{"compound": "2H-aluminium nitride", "system": "Li_Al–V_N, charge -2, spin 1/2, about Cs symmetry, nucleus: N with 4 Al at 1.88 to 1.92 Å, 1.92 Å from the atom with the most spin, mean of 2 alike", "method": "PBEsol on HSE06 geometries", "isotropic hyperfine parameter A_iso of ¹⁴N [MHz]": 16.3, "nitrogen-14 anisotropic hyperfine parameter (A∥ − a)/2 [MHz]": 1.18, "¹⁴N quadrupole coupling constant e²qQ/h [MHz]": 0.12, "atomic spin population (Voronoi partitioning) [electrons]": 0.030}
{"compound": "cubic boron nitride", "system": "O_N–H_i, charge +1, spin 1/2, about C3v symmetry, nucleus: N with 4 B at 1.54 to 1.57 Å, 4.54 Å from the atom with the most spin, mean of 3 alike", "method": "PBEsol on HSE06 geometries", "remark": "this charge is never the stable one", "isotropic hyperfine parameter A_iso of ¹⁴N [MHz]": 4.06, "nitrogen-14 anisotropic hyperfine parameter (A∥ − a)/2 [MHz]": 0.54, "¹⁴N quadrupole coupling constant e²qQ/h [MHz]": -0.17, "atomic spin population (Voronoi partitioning) [electrons]": 0.009}
{"compound": "wurtzite gallium(III) nitride", "system": "In_Ga–V_N, charge 0, spin 1/2, about Cs symmetry, nucleus: N with 4 Ga at 1.94 to 1.96 Å, 1.95 Å from the atom with the most spin, mean of 2 alike", "method": "HSE06", "isotropic hyperfine parameter A_iso of ¹⁴N [MHz]": 9.75, "nitrogen-14 anisotropic hyperfine parameter (A∥ − a)/2 [MHz]": 1.10, "¹⁴N quadrupole coupling constant e²qQ/h [MHz]": 0.35, "ηQ": 0.73, "atomic spin population (Voronoi partitioning) [electrons]": 0.023, "s-projected spin magnetization within the atom's PAW sphere [electrons]": 0.003}
{"compound": "Si2N2O", "space_group": "Cmc21", "system": "Al on Si's site next to F on O's site, charge -1, spin 1/2, about C1 symmetry, nucleus: N with 2 Si at 1.69 to 1.70 Å and 1 Al at 1.87 Å, 3.72 Å from the atom with the most spin", "method": "r2SCAN on HSE06 geometries", "remark": "this charge is never the stable one; in a test radical the isotropic part was over 25% off the all-electron value", "isotropic hyperfine parameter A_iso of ¹⁴N [MHz]": 19.4, "nitrogen-14 anisotropic hyperfine parameter (A∥ − a)/2 [MHz]": 1.66}
{"compound": "rutile stannic oxide", "space_group": "P42/mnm", "system": "Ga_Sn–N_O, charge -1, spin 1/2, about C2v symmetry, nucleus: N with 1 Ga at 2.03 Å and 2 Sn at 2.11 Å, part of the defect and with the most spin", "method": "PBEsol on HSE06 geometries", "isotropic hyperfine parameter A_iso of ¹⁴N [MHz]": 23.3, "nitrogen-14 anisotropic hyperfine parameter (A∥ − a)/2 [MHz]": 38.2, "¹⁴N quadrupole coupling constant e²qQ/h [MHz]": 3.63, "atomic spin population (Voronoi partitioning) [electrons]": 0.874}
{"compound": "beta-trisilicon tetranitride", "system": "Al_Si–Al_Si, charge -1, spin 1/2, about Cs symmetry, nucleus: N with 3 Si at 1.74 to 1.75 Å, 2.84 Å from the atom with the most spin, mean of 2 alike", "method": "PBEsol on HSE06 geometries", "isotropic hyperfine parameter A_iso of ¹⁴N [MHz]": 4.24, "nitrogen-14 anisotropic hyperfine parameter (A∥ − a)/2 [MHz]": 5.27, "¹⁴N quadrupole coupling constant e²qQ/h [MHz]": -1.32, "atomic spin population (Voronoi partitioning) [electrons]": 0.099}
{"compound": "hexagonal lanthanum(III) oxide", "space_group": "P-3m1", "system": "N_O–Si_La, charge -1, spin 1/2, on the O site with 4 La at a mean 2.39 Å, about C1 symmetry, nucleus: N with 1 Si at 1.70 Å and 3 La at 2.50 to 2.58 Å, part of the defect, 4.24 Å from the atom with the most spin", "method": "r2SCAN on HSE06 geometries", "remark": "this charge is never the stable one; the cell is far too small for this state; in a test radical the isotropic part was over 25% off the all-electron value", "isotropic hyperfine parameter A_iso of ¹⁴N [MHz]": 0.41, "nitrogen-14 anisotropic hyperfine parameter (A∥ − a)/2 [MHz]": 0.05}
{"compound": "cubic diamond (carbon)", "system": "N_C–V_C, charge 0, spin 1/2, about Cs symmetry, nucleus: N with 3 C at 1.47 to 1.48 Å, part of the defect, 2.74 Å from the atom with the most spin", "method": "HSE06", "remark": "may be spin-contaminated", "isotropic hyperfine parameter A_iso of ¹⁴N [MHz]": 6.92, "nitrogen-14 anisotropic hyperfine parameter (A∥ − a)/2 [MHz]": 1.58, "¹⁴N quadrupole coupling constant e²qQ/h [MHz]": -6.64, "ηQ": 0.00, "atomic spin population (Voronoi partitioning) [electrons]": 0.023, "s-projected spin magnetization within the atom's PAW sphere [electrons]": 0.002}